crystal & symmetry & case & method & substitution energy [eV] \\
\hline
Ti5S8 & C2/m & N substituting for S (site 2 of 3), 1 in 16 & DFT-PBEsol & 0.7 \\